Calculated properties

* BaCuGe3 (I4mm), K substituting for Ba, 1 in 5: MACE-MPA-0 (machine-learned potential) substitutional energy 1.4 eV